Calculated properties

## Fm-3m Na2Se(111) on Pnma SrCaSi(001)
r2SCAN+rVV10 results
interface separation energy: 0.728 J m⁻²
shortest interfacial contact distance: 3.05 Å
interface dipole barrier: -0.955 eV

## cubic CuI(110) on top of tetragonal CuInS2(101)
r2SCAN+rVV10 results
interface separation energy: 0.559 J m⁻²
shortest interfacial contact distance: 2.16 Å
interface dipole barrier: -0.0360 eV

## cubic TiN(100) on top of orthorhombic VB(010), coincidence cell 2
r2SCAN+rVV10 results
interface separation energy: 2.82 J m⁻²
shortest interfacial contact distance: 2.03 Å
work function difference (TiN minus VB): -1.11 eV

## tetragonal RuO2(100) on top of tetragonal Hf2Si(211)
r2SCAN+rVV10 results
interface separation energy: 5.62 J m⁻²
shortest interfacial contact distance: 2.00 Å
work function difference (RuO2 minus Hf2Si): 1.53 eV

## cubic Al(110) on top of orthorhombic CoAsS(100), coincidence cell 4
r2SCAN+rVV10 results
remark: this method failed a lab check: work of separation
interface separation energy: 1.74 J m⁻²

## F-43m SiGe(110) on Pm-3m KZnF3(110)
r2SCAN+rVV10 results
interface separation energy: 1.40 J m⁻²
shortest interfacial contact distance: 1.65 Å
interface dipole barrier: 0.457 eV

## Pnma NiSi(001) on P63/mmc Na3P(0001)
r2SCAN+rVV10 results
remark: this method failed a lab check: work of separation
interface separation energy: 1.04 J m⁻²

## tetragonal Ba2Nb5O9(001) on top of tetragonal Ti4O5(001)
r2SCAN+rVV10 results
interface separation energy: 2.36 J m⁻²
shortest interfacial contact distance: 2.00 Å
work function difference (Ba2Nb5O9 minus Ti4O5): 1.04 eV

## orthorhombic ZrSi(010) on top of rhombohedral CuAlO2(01-12)
r2SCAN+rVV10 results
remark: this method failed a lab check: work of separation
interface separation energy: 1.22 J m⁻²

## cubic LaCd(100) on top of tetragonal NbPd3(001)
r2SCAN+rVV10 results
interface separation energy: 3.33 J m⁻²
shortest interfacial contact distance: 2.95 Å
work function difference (LaCd minus NbPd3): -1.46 eV

## orthorhombic Cu2SnTe3(010) on top of monoclinic CuAl(11-2)
r2SCAN+rVV10 results
interface separation energy: 1.30 J m⁻²
shortest interfacial contact distance: 2.43 Å
work function difference (Cu2SnTe3 minus CuAl): 0.0896 eV

## tetragonal InGaSb2(100) [zincblende (110)] on top of orthorhombic YBO3(100)
r2SCAN+rVV10 results
interface separation energy: 0.842 J m⁻²
shortest interfacial contact distance: 2.24 Å
interface dipole barrier: 1.46 eV

## hexagonal GaN(11-20) on top of orthorhombic MgNb2O6(100)
r2SCAN+rVV10 results
interface separation energy: 1.51 J m⁻²
shortest interfacial contact distance: 2.01 Å
interface dipole barrier: 1.87 eV

## NiAl(110) on Al2O3(100) (β-gallia structure)
r2SCAN+rVV10 results
remark: this method failed a lab check: a work of adhesion's change between two substrates
work of interfacial separation per unit area: 0.510 J m⁻²
Wad (capped at 2γ_metal): 0.507 J m⁻²
contact angle θ: 138 degrees

## tetragonal Cu2ZnSnSe4(100) on top of tetragonal Ga2AsP(100) [zincblende (110)]
r2SCAN+rVV10 results
interface separation energy: 0.731 J m⁻²
shortest interfacial contact distance: 2.23 Å
interface dipole barrier: -0.0904 eV

## monoclinic InGa3N4(010) [wurtzite (11-20)] on top of orthorhombic MgGeN2(010)
r2SCAN+rVV10 results
interface separation energy: 4.11 J m⁻²
shortest interfacial contact distance: 1.86 Å
interface dipole barrier: 0.492 eV